Computed values

PBEsol gives Na2SnZrTe4 in P2/m a lowest optical phonon at the zone centre (negative if imaginary) of 33.78 cm⁻¹.